Computed values

DFT (r2SCAN) predicts that B$_{2}$CrGaO$_{6}$ (R$\bar{3}$) has a largest spin moment on one atom of 2.881 μB.
DFT-LDA gives the (100) AsLaORh surface (P4/nmm) (6.1 Å thick film) a work function of 3.87 eV.
DFT (r2SCAN) gives the (100) surface of Ca2Zn3 (Immm) (6.6 Å film) a mean distance to the nearest neighbour of 2.764 Å, a distance between the film's outermost nuclei of 4.627 Å and a shortest distance between two atoms of 2.403 Å.
PET-OMat-S (machine-learned potential) gives LiCuIn4AsPS4 (Pmn21, No. 31) a shear modulus (Hill average) of 23.34 GPa, a Young's modulus (Hill average) of 60.55 GPa, a highest zone-centre vibration of the computed cell of 382.5 cm⁻¹, an energy of mixing from LiCuIn4As2S4 and LiCuIn4P2S4 in the Pmn21 structure of 2.307 meV/atom, a Poisson's ratio (Hill average) of 0.297 and a longitudinal speed of sound in a polycrystal of 4.301 km/s.
DFT (PBEsol) predicts that the (100) Ag$_{2}$Al$_{2}$Ba surface (I4/mmm) (4.4 Å thick film) has a surface energy of 0.88 J/m².
PET-OMAD-S (machine-learned potential) gives TaW$_{6}$ (I4/mmm) (remark: without LO-TO splitting) a highest zone-center phonon frequency of 202 cm⁻¹.
HSEsol predicts that Ag5InSn (C2/c) has a density of states within about 0.4 eV of the Fermi level of 0.214 states/eV per atom.
MS-B86bl gives Ru$_{\mathrm{Co}}$ (9-fold site) in AlCoHf (P31m) (1 of 9 replaced) a density of states within about 0.4 eV of the Fermi level of 0.685 states/eV per atom.
DFT (r2SCAN) predicts that KS$_{2}$Sm (R$\bar{3}$m) has a density of states within about 0.4 eV of the Fermi level of 0.740 states/eV per atom, a spin polarisation near the Fermi level of 99.26 % and a largest spin moment on one atom of 4.986 μB.
OFR2 predicts that Sb$_{\mathrm{Se}}$ (site 2 of 4) in Cd$_{3}$Mg$_{3}$S$_{2}$Se$_{4}$ (Cm) (1 of 12 replaced) has a net spin moment of the cell of 1 μB and a largest spin moment on one atom of 0.239 μB.
PBEsol+SOC gives the (100) AsTeU surface (P4/nmm) (8.1 Å thick film) a density of states within about 0.2 eV of the Fermi level of 2.009 states/eV per atom, a largest spin moment on one atom of 1.741 μB and a largest orbital moment on one atom, in size of 2.696 μB.
hybrid DFT (HSE06) gives AsGeMgP (I2$_{1}$2$_{1}$2$_{1}$) a bulk modulus of 67 GPa.
DFT (PBEsol) predicts that Ag$_{3}$Zr$_{2}$ (I4/mmm) has a density of states within about 0.2 eV of the Fermi level of 0.451 states/eV per atom, a shear modulus (Hill average) of 39.79 GPa, a Young's modulus (Hill average) of 107.2 GPa, an elastic constant C11 of 148.1 GPa, an elastic constant C12 of 100.4 GPa and an elastic constant C13 of 107.4 GPa.
hybrid DFT (HSE06) predicts that the (010) surface of Pd5NiGeSi2 (Amm2) (16.9 Å film) has a work function of 4.63 eV.
optB88-vdW predicts that V$_{\mathrm{Se}}$[0] (site 1 of 2) in La$_{4}$SSe$_{5}$ (Immm) (periodic cell with 30 atoms) (remark: doubtful: the moment doesn't fit the electron count, so bands are partly filled on this k-mesh) has a calculated widest gap near the Fermi level of 0.781 eV and a calculated gap between filled and empty levels of 0.000 eV.
PET-MAD-S 1.6 (machine-learned potential) predicts that Au$_{4}$In$_{7}$Mg (Fd$\bar{3}$m) (two solute atoms far from each other) has an interaction energy of the pair (negative for attraction) of 0.134 eV.
WC predicts that the (10-10) surface of BaTlSb (P63mc) (16.7 Å film) has an ionization potential of 2.89 eV.
r²SCAN-L predicts that Pt$_{\mathrm{Hf}}$ (12-fold site) in Hf$_{5}$Te$_{4}$ (I4/m) (10% Pt doping) has a density of states within about 0.4 eV of the Fermi level of 0.577 states/eV per atom.
DFT (PBEsol) predicts that ordered Rb0.5Li0.5Br (Immm, No. 71) has a mean electronic relative permittivity of 2.815 and a long-wavelength refractive index (mean over directions) of 1.678.
HSEsol predicts that the (11$\bar{2}$0) LaNiSb surface (P6$_{3}$/mmc) (10.9 Å thick film) (remark: doubtful: this k-mesh is coarse for a metal) has a work function of 3.64 eV.
r²SCAN+SOC gives Hf substituting for Sc in ScTi3 (P63/mmc) (1 in 6) a density of states within about 0.4 eV of the Fermi level of 1.086 states/eV per atom.
DFT (PBEsol) predicts that V$_{\mathrm{Y}}$[0] (next to 4 Pd and 4 Zn) in Pd$_{2}$Y$_{3}$Zn (P$\bar{3}$m1) (periodic cell with 36 atoms) has a density of states within about 0.4 eV of the Fermi level of 0.711 states/eV per atom.
DFT (PBEsol) gives Ag$_{\mathrm{Pd}}$[0] (next to 6 Ag and 6 Pd) in Ag$_{4}$Pd$_{5}$ (I4/mmm) (silver-rich, 27 atoms/cell) a formation energy of -0.13 eV.
mTASK gives the (11$\bar{2}$0) AsCuMg surface (P6$_{3}$mc) (8.2 Å thick film) an electron affinity of 2.75 eV.
hybrid DFT (HSE06) predicts that Sn substituting for As (site 2 of 2) in Y8GeAs4S3 (R-3m) (1 in 8) has a density of states within about 0.4 eV of the Fermi level of 0.180 states/eV per atom.
vdW-DF2 predicts that Sc6SiSe3S2 (C2/m) has a density of states within about 0.4 eV of the Fermi level of 0.503 states/eV per atom.
r²SCAN+D3(BJ) gives Al$_{\mathrm{Ge}}$ (next to 3 Ge and 1 Sn) in Ge$_{3}$Si$_{4}$Sn$_{5}$ (P3m1) (1 of 9 replaced) (remark: doubtful) a substitution energy of 0.05 eV.
DFT (r2SCAN) predicts that MgPd$_{2}$Zr (P4/mmm) has a density of states within about 0.4 eV of the Fermi level of 0.681 states/eV per atom.
DFT (PBEsol) gives AlFeMnMo (F$\bar{4}$3m) a volume of 12.2 Å³ per atom.
rev-vdW-DF2 predicts that a two-dimensional (2D) nanosheet of O$_{6}$ReW (Amm2) (2-layer slab) has a density of states within about 0.2 eV of the Fermi level of 0.344 states/eV per atom.
r²SCAN+D3(BJ)-ATM gives the (110) AgZnZr$_{4}$ surface (P4/mmm) (4.6 Å thick film) a density of states within about 0.2 eV of the Fermi level of 1.300 states/eV per atom.
hybrid DFT (HSE06) gives CoRh7Al8 (Cmmm) (middle pair) a density of states within about 0.4 eV of the Fermi level of 0.202 states/eV per atom.